Calculated properties

Si4O5N2 on Si(001), Si atom (bonded to 1 O at 1.64 Å and 3 Si at 2.30 to 2.38 Å; 3.7 Å from the defect's centre; 2.4 Å into the Si from the interface) at an N vacancy (charge +1; 1.0 Å into the amorphous Si4O5N2 from the interface) in a stack; HSE06 ΔSCF (remark: atoms' shifts narrowly missed their lab check; one small model of the interface; atoms move off their sites; the frozen core made Si's shifts 12% too large in test molecules); ΔEB(Si 2p) relative to the same atom in the defect-free system: 0.54 eV